{"compound": "the aqueous cleavage of the Si-O bond of Si(CH3)3-OSiH3 (a cluster model of a low-k organosilicate) by water (helped by H2PO4⁻)", "system": "3 further explicit waters, etchant at 1 mol/L, direct path with no adduct", "method": "r2SCAN-D4/SMD//B3LYP-D4", "remark": "this method missed its lab check; the change with temperature is unreliable", "log10 of the Eyring rate per bond in s⁻¹ (80 °C, 1 mol/L of etchant)": -7.9, "log10 of the Eyring rate per bond in s⁻¹ (160 °C, 1 mol/L of etchant)": -5.6}
{"compound": "hydrogen interstitial (H_i) in amorphous Ga2O3", "system": "180-atom sample no. 6", "method": "r2SCAN + transition-state theory", "remark": "a learned potential made the glass; the activation energy is too high, to judge by measurements", "log10 of the defect's diffusivity in cm²/s (charge +1, at 100 °C)": -23.3, "log10 of the defect's diffusivity in cm²/s (charge +1, at 200 °C)": -18.7, "log10 of the defect's diffusivity in cm²/s (charge +1, at 300 °C)": -15.8, "log10 of the defect's diffusivity in cm²/s (charge +1, at 400 °C)": -13.7}
{"compound": "gas-phase dissociation AlH(NMe2) → Al(NMe2) + H", "method": "ωB97M-V//ωB97X-D3(BJ)", "remark": "not checked against measurements", "bond dissociation energy at 0 K [eV]": 1.62}
{"compound": "the reaction SiClI2* → SiI2* + Cl* on Co/Si-terminated CoSi2(110)", "method": "harmonic transition-state theory on RPBE//rev-vdW-DF2", "remark": "an adsorbate has partly split", "log10 of the backward rate constant in s⁻¹ (300 °C, per site at unit coverages)": 10.3}
{"compound": "step in which adsorbed CH2NCCH and adsorbed O react to give adsorbed CHCNCH and adsorbed OH on Ru(10-11)", "method": "harmonic transition-state theory on optB88-vdW//rev-vdW-DF2", "remark": "the same calculation in rev-vdW-DF2 missed its lab check on barriers", "log10 of the forward rate constant in s⁻¹ (200 °C, per site at unit coverages)": -5.6, "log10 of the forward rate constant in s⁻¹ (300 °C, per site at unit coverages)": -2.2, "log10 of the forward rate constant in s⁻¹ (400 °C, per site at unit coverages)": 0.2, "log10 of the backward rate constant in s⁻¹ (300 °C, per site at unit coverages)": 3.1}
{"compound": "InGaZnO4", "space_group": "P2/m, #10", "system": "vacant indium site, Ga and Zn ordered in rows, charge 0, spin 1/2, on the In site with 6 O at a mean 2.19 Å, about C1 symmetry, nucleus: O with 1 Ga at 1.87 Å and 2 Zn at 1.95 to 1.97 Å, 3.55 Å from the atom with the most spin", "method": "HSE06", "remark": "the state is in doubt", "isotropic ¹⁷O hyperfine coupling a [MHz]": -3.43, "axial ¹⁷O hyperfine coupling b (A∥ = a + 2b) [MHz]": -2.33, "quadrupole coupling eQVzz/h of ¹⁷O [MHz]": 2.89, "field-gradient asymmetry η": 0.83, "net spin on the atom (in its Voronoi cell) [electrons]": 0.012, "net s spin on the atom (in its PAW sphere) [electrons]": 0.001}
{"compound": "In-Ga-Zn oxide (amorphous, 1:1:4 metal atomic ratio)", "system": "O atom (neighbours Ga at 1.86 Å (which has 4 O), Ga at 1.91 Å (4 O), Zn at 2.06 Å (4 O)), defect-free, quenched sample 3, 1 eV broadening, energy scale calibrated to ZnO's measured peak", "method": "r2SCAN with a full core hole", "remark": "such values missed their lab check; a learned potential made the glass", "onset of the O K-edge absorption (where the cross-section reaches 0.25 Mb) [eV]": 532.76, "centroid of the O K-edge absorption (over 528 to 548 eV) [eV]": 538.27, "peak energy of the O K-edge absorption (1st of 2 peaks) [eV]": 534.7, "peak energy of the O K-edge absorption (2nd of 2 peaks) [eV]": 537.4}
{"compound": "dissociation of adsorbed CH3CHCH into adsorbed CH2CHCH and H on the Al/Co-terminated CoAl(110) surface", "method": "harmonic transition-state theory on RPBE//rev-vdW-DF2", "remark": "may include the slab's own magnetism", "log10 of the forward rate constant in s⁻¹ (200 °C)": 3.0, "log10 of the forward rate constant in s⁻¹ (300 °C)": 4.7, "log10 of the forward rate constant in s⁻¹ (400 °C)": 5.8, "log10 of the backward rate constant in s⁻¹ (300 °C, per site at unit coverages)": 4.8}
{"compound": "RuH(PF3)4 → RuH(PF3)3 + PF3 (gas phase)", "method": "PBE0-D3(BJ)//ωB97X-D3(BJ)", "remark": "not checked against measurements", "bond dissociation energy at 0 K [eV]": 1.90}
{"compound": "the reaction AlClI3* → AlClI2* + I* on Al/Ni-terminated NiAl(110)", "method": "r2SCAN+rVV10//rev-vdW-DF2", "remark": "this method puts whole depositions too far uphill; an adsorbate has partly split; a pose with a barely broken bond is lower", "reaction energy (each species adsorbed separately) [eV]": 0.02}
{"compound": "the gas-phase dissociative ionization e⁻ + CrOF2 → CrOF⁺ + F + 2 e⁻", "method": "CCSD(T)//ωB97X-D3(BJ)", "remark": "not checked against measurements; some of this molecule's thresholds have a large triples correction; spin-contaminated", "thermochemical threshold energy at 0 K [eV]": 14.39}
{"compound": "neutral complex [Ta(C5H7O2)(OH)4] in water", "system": "octahedral, singlet, ligand bound by 2 carbonyl O; ligand, in any protonation state: acetylacetonate", "method": "B3LYP-D4/C-PCM with no outer waters", "O-H bond length of the most positive H [Å]": 0.968, "zero-point energy [kJ/mol]": 425.4, "coordination number of Ta": 6}
{"compound": "amorphous indium-gallium oxide (2:1 In:Ga)", "system": "nearest metal to an H on metal at an O vacancy holding one H (charge +1)", "method": "r2SCAN ΔSCF", "remark": "not checked against measurements; a learned potential made the glass; some sites include a lasting rearrangement of the glass", "scatter (1σ) of the core-level In 3d binding-energy shift (over 4 sites where that is In) [eV]": 0.30}
{"compound": "α-cristobalite SiO2(101) with 4.9 single silanols per nm²", "system": "reaction O-[C3H9Si]* + MoO2Cl2 → O-MoOCl2(O[C3H9Si])* at a full inhibitor layer of (dimethylamino)trimethylsilane (bound by SiMe3(NMe2) + H* → SiC3H9* + C2H7N; 2.5 per nm²), less one molecule per cell,, 1.63 nm² cell", "method": "HSE06-D3(BJ)//r2SCAN+rVV10", "remark": "not checked against measurements", "transition-state energy (relative to the separated reactants) [eV]": 1.44, "activation barrier (from the adsorbed state) [eV]": 2.28, "reaction energy (from the separated reactants to the adsorbed products) [eV]": -0.56}
{"compound": "aqueous half-reaction [Pd(OH)4(H2O)2] + 2 H⁺ + 2 e⁻ ⇌ [Pd(OH)2(H2O)2] + 2 H2O", "method": "ωB97M-V/C-PCM//B3LYP-D4 with no outer waters", "remark": "the same calculation in ωB97M-V/SMD missed its lab check", "standard reduction potential vs SHE [V]": 1.64}
{"compound": "In-Ga-Zn oxide (amorphous, 2:1:2 metal atomic ratio)", "system": "O atom (neighbours In at 2.12 Å (which has 5 O), In at 2.16 Å (6 O), In at 2.21 Å (6 O), In at 2.25 Å (7 O)), defect-free, quenched sample 1, 1 eV broadening, energy scale calibrated to ZnO's measured peak", "method": "r2SCAN with half a core hole", "remark": "not checked against measurements; a learned potential made the glass", "peak cross-section of the O K-edge absorption (1st of 3 peaks) [Mb]": 1.38, "peak cross-section of the O K-edge absorption (2nd of 3 peaks) [Mb]": 0.83, "peak cross-section of the O K-edge absorption (3rd of 3 peaks) [Mb]": 0.50}